Calculated properties

## methyl-functionalized amorphous SiO2 (model of SiOCH) with 2.8 Si-CH3/nm² and 1.4 OH/nm², bis(ethylcyclopentadienyl)ruthenium adsorbed on a full inhibitor layer of HCOOH (bound by HCOOH + OH* → CHO2* + H2O; 1.4 per nm²), less one molecule per cell,, supercell area of 1.45 nm²
transition-state theory on r2SCAN+rVV10 results
remark: not checked against measurements; one patch of a glass that a learned potential made; the slab may have a lower form; with estimated vibrations
Arrhenius activation energy of molecular desorption (250 °C): 0.55 eV
log10 of the prefactor of molecular desorption in s⁻¹ (250 °C): 18.2
log10 of the rate constant of molecular desorption in s⁻¹ (150 °C): 11.7
log10 of the rate constant of molecular desorption in s⁻¹ (250 °C): 13.0

## isolated neutral Si–Mn atom pair, zero of energy at infinitely separated atoms, lowest electronic state obtained
scalar-relativistic PBE0 results
remark: not checked against measurements
interaction energy (0.15 Å apart): 11836.8 eV
interaction energy (0.2 Å apart): 6773.3 eV
interaction energy (0.25 Å apart): 4325.7 eV
interaction energy (0.3 Å apart): 2869.0 eV
interaction energy (0.35 Å apart): 1937.8 eV
interaction energy (0.4 Å apart): 1353.5 eV

## gas-phase reaction AsH3 + HF → AsH2F + H2
ωB97M(2)//PBE0-D3(BJ) results
reaction enthalpy at 298 K: 23.6 kJ/mol

## amorphous indium gallium zinc oxide with an atomic ratio of In:Ga:Zn = 2:1:1, Zn atom (bonded to 4 O; 2.82 Å from the defect) at interstitial H (charge -1; as a hydroxyl; nearest metals Ga at 2.3 Å, Zn at 2.5 Å, In at 2.7 Å, In at 2.8 Å and Zn at 2.8 Å)
HSE06 on r2SCAN geometries results
remark: such values missed their lab check; a learned potential made the glass; it may ionize in a larger cell; metals trap two of the electrons, and in HSE06 such forms are almost never as stable as charge +1; includes a lasting rearrangement of the glass
quadrupole coupling C_Q of ⁶⁷Zn: -15.3 MHz

## monocation [Cu(C2H3O3)(H2O)4]⁺ in water solution, octahedral, doublet, ligand bound by 1 alcohol OH and 1 carboxyl O, protonated at coordinated alcohol O; ligand, in any protonation state: glycolate
ωB97M-V/SMD//B3LYP-D4 with no outer waters results
intrinsic atomic orbital charge on Cu: 1.45 e
intrinsic atomic orbital charge on the glycolate ligand: -0.73 e
mean intrinsic atomic orbital charge per water ligand: 0.07 e
intrinsic atomic orbital charge on the most positive H: 0.442 e
spin population on Cu: 0.79

## SiO2-covered Si(001) (model #2), Si atom (bonded to 1 F at 1.60 Å, 1 O at 1.64 Å and 2 Si at 2.35 to 2.37 Å; bonded to the added F; 2.7 Å into the Si from the interface) at a regular Si-Si bond with added 2 F (charge 0; 1.1 Å into the Si from the interface) in a stack
HSE06 results
remark: one small model of the interface
intrinsic-atomic-orbital (IAO) charge of Si (ground state): 1.10 e

## gaseous Zr(NH2)2(NMe2)⁺, cation of: diamido(dimethylamido)zirconium
ωB97M-V//ωB97X-D3(BJ) results
ground-state spin multiplicity: 1

## bixbyite indium oxide (space group Ia-3), Mo on the In site next to interstitial O, charge +3, C1 symmetry, local vibrational mode: the only one found about its light atoms, mainly a stretch of O-O
PBEsol at r2SCAN's lattice results
remark: its lab check passed, but had no case like this; the defect has a further local mode, which wasn't calculated
harmonic wavenumber: 927 cm-1

## alpha-germanium selenide, F interstitial
HSE06 results
remark: this charge state isn't settled
distance from the F atom to its nearest neighbour, Ge (charge +1): 1.75 Å
distance from the F atom to its nearest neighbour, Ge (charge -1): 1.80 Å

## step in which adsorbed CHC(O)O and adsorbed O react to give adsorbed CC(O)O and adsorbed OH on Mo(321)
r2SCAN+rVV10//rev-vdW-DF2 results
remark: the same calculation in rev-vdW-DF2 missed its lab check
activation barrier from the separately adsorbed reactants: 1.20 eV

## O on S's site in free-standing monolayer MoS2 (2H) under 2% biaxial tension
HSE06 results
remark: such sites, shapes and spins missed their lab check
net spin moment (charge 0): 0.0 μB
distance from the O atom to its nearest neighbour, Mo (charge 0): 2.06 Å
Bader charge of the O atom (charge 0): -1.08 e

## the gas-phase reaction BH2I → BH + HI
PBE0-D3(BJ) results
remark: not checked against measurements; the saddle lies below the separated products
activation enthalpy at 298 K (one step): 415.1 kJ/mol
activation entropy at 298 K and 1 bar (one step): 28 J/(mol K)